DFT results

Within r²SCAN, ZrPdPt$_2$ (P4/mmm, tetragonal) is found to have a real part of the dielectric function at 633 nm of 26 and an imaginary dielectric function ε$_2$(633 nm) of 44. Within r²SCAN, Sc4MgPt5 (P4/mmm) is found to have a real part of the dielectric function at 633 nm of -9.6 and an imaginary dielectric function ε$_2$(633 nm) of 9.2. AgAu$_2$Zn (Imm2, orthorhombic) was studied in r²SCAN, where its real part of the dielectric function at 633 nm equals -16 and its imaginary dielectric function ε$_2$(633 nm) equals 4.8. ZrNb$_2$Mn$_3$ (P4/mmm, tetragonal) was studied in r²SCAN, where its real part of the dielectric function at 633 nm equals -0.09 and its imaginary dielectric function ε$_2$(633 nm) equals 18. Within r²SCAN, CaIr$_2$Al$_2$ (P4/mbm, tetragonal) is found to have a real part of the dielectric function at 633 nm of -1.3 and an imaginary dielectric function ε$_2$(633 nm) of 18. Ti$_6$Ir$_7$Al$_{16}$ (Fm-3m, cubic) was studied in r²SCAN, where its real part of the dielectric function at 633 nm equals 0.51 and its imaginary dielectric function ε$_2$(633 nm) equals 28. TaRh$_2$Ir$_8$ (C2/m, monoclinic) was studied in r²SCAN, where its real part of the dielectric function at 633 nm equals -21 and its imaginary dielectric function ε$_2$(633 nm) equals 37. Sr$_2$Pd$_4$GaSi$_3$ (P-4m2, tetragonal) was studied in r²SCAN, where its real part of the dielectric function at 633 nm equals -13 and its imaginary dielectric function ε$_2$(633 nm) equals 14.